Computed values

HISS+SOC predicts that trigonal Mo2NbSe2Te4 (P3m1) (ε_biax = -4.5% in the (0001) plane, all other strains zero) has a calculated band gap of 0.0 eV.
r²SCAN+D3(BJ)-ATM predicts that Zn6TiO8 (Fm-3m) (-0.75% uniaxial strain along [111]) has a mean electronic relative permittivity of 4.701, a long-wavelength refractive index (mean over directions) of 2.168 and a birefringence (extraordinary less ordinary index) of -0.008.